With r2SCAN, we obtain for PtInBi [#216] an incompressibility of 96 GPa.
Calculations on HfTa(PO4)3 [#161] with r2SCAN yield an incompressibility of 101 GPa.
With r2SCAN, we obtain for AgRhF4 [#14] an incompressibility of 65 GPa.
Calculations on SrAuSn3 [#107] with r2SCAN yield an incompressibility of 57 GPa.
With r2SCAN, we obtain for Ti4Mn3Ir [#47] an incompressibility of 149 GPa.
Calculations on K2SrCr2O8 [#166] with r2SCAN yield an incompressibility of 46 GPa.
Calculations on Ba7Rh2Ag2 [P-1] with r2SCAN yield an incompressibility of 18 GPa.
With r2SCAN, we obtain for Co3InSn2 [#191] an incompressibility of 110 GPa.
With r2SCAN+rVV10, we obtain for Cs4HgSb2 [#166] an incompressibility of 12 GPa.
With r2SCAN, we obtain for Ni6GeTe2 [I4mm] an incompressibility of 123 GPa.
Calculations on LaNi2GeP [P4/nmm] with r2SCAN yield an incompressibility of 134 GPa.
Calculations on ScPt2Zn [P4/mmm] with r2SCAN yield an incompressibility of 169 GPa.